DFT results

- Ba2CoO4 (space group I4/mmm): r²SCAN shear modulus 45 GPa, Young's modulus 115 GPa
- Ca2PI (space group #166): r2SCAN+rVV10 bulk modulus 38 GPa
- Mo3Al8 (space group #12): r²SCAN formation energy -0.4 eV/atom
- Y3ScO6 (space group #148), neutral scandium-site vacancy, Sc-rich: r²SCAN formation energy 14.2 eV
- Cu3Sn (space group #59): optB88-vdW formation energy 0.0 eV/atom; vs experiment: formation enthalpy -32.8 kJ/mol (orthorhombic Cu3Ti type)
- Pb16Ti15WO48 (space group #107): r²SCAN formation energy -2.5 eV/atom
- monoclinic Mo4O11, (100)-oriented surface: r²SCAN surface energy 0.7 J/m2
- ThFe2SiC (space group #63), (112)-oriented surface: r2SCAN+rVV10 work function 3.7 eV